Calculations on FeSbO3 (#62) with r²SCAN+U yield a spontaneous weak-ferromagnetic magnetisation μ_0M of 8.5 mT.
Calculations on orthorhombic YFeO3 (#62) with r²SCAN+U yield a spontaneous weak-ferromagnetic magnetisation μ_0M of 9.7 mT.